Q: What does PBE give for tetragonal BaAl2ZrO6 (P4/mmm, tetragonal)?
A: The hole effective mass m_h* harmonically averaged over directions is 0.808 m_e.